DFT results

Q: What does optB88-vdW give for orthorhombic Ba<sub>3</sub>Br<sub>5</sub>Cl in Amm2, No. 38?
A: The ΔE<sub>mix</sub> vs. P-62m BaBr<sub>2</sub> and P-62m BaCl<sub>2</sub> is 22.21 meV/atom.